Computed values

Formula, System, Method, Remark, Core-level Zn 2p3/2 binding-energy shift (relative to Zn bonded to 2 C in gaseous ZnEt2) [eV]
a-InGaZnO4 (6.9 OH/nm²), "Zn atom (bonded to 2 O of the surface) of the adsorbed product of the step O-H* + O-ZnEt* → (O)2Zn* + C2H6 (earlier: ZnEt2 binds at O-H and loses Et as C2H6), adsorption density 0.86 nm⁻²", PBEsol ΔSCF on r2SCAN+rVV10 geometries, "not checked against measurements; one small patch, and a learned potential made the glass; the surface is metastable, as it has a lower form; the product may have lower forms", -0.87